DFT results

r2SCAN+rVV10 gives monoclinic Ta₂SbO₇ (No. 15) an atomic volume of 12.2 Å^3/atom.

r²SCAN predicts that cubic MoIrAl₃ (No. 225) has an atomic volume of 14.8 Å^3/atom.

r2SCAN+rVV10 predicts that monoclinic LaBiSbO₆ (No. 15) has an atomic volume of 13.9 Å^3/atom.

r2SCAN+rVV10 predicts that monoclinic Y₂GeTe₄ (No. 8) has an atomic volume of 32.5 Å^3/atom.

r2SCAN+rVV10 gives Cu5Te2F (P4/mmm) an atomic volume of 15.3 Å^3/atom.

r²SCAN predicts that monoclinic BaWF₈ (No. 14) has an atomic volume of 14.9 Å^3/atom.

r²SCAN predicts that trigonal SrBiRuO₆ (No. 149) has an atomic volume of 14.9 Å^3/atom.

r²SCAN predicts that trigonal Zr₃C (No. 164) has an atomic volume of 19.2 Å^3/atom.